Calculated properties

rev-vdW-DF2 run on loss of one H atom from adsorbed CH3CH2C to the Ru(10-15) surface, leaving CH3CHC* and H* (remark: this method missed its lab check) finished: Ea from the adsorbed reactant = 0.40 eV